According to HISS, an O vacancy near the interface of SiO₂ on the polar faces of GaN (1.8 Å into the amorphous SiO2 from interface 2, the N face, (000-1), of GaN against SiO2, at a site bonded to 1 Ga + 1 Si) (remark: one site in one model; shallow levels aren't counted; the defect moves or rebonds away from this site) has a stable charge state at the VBM of GaN of 2 e and a charge state with the lowest formation energy for EF at the CBM of GaN of 0.00 e.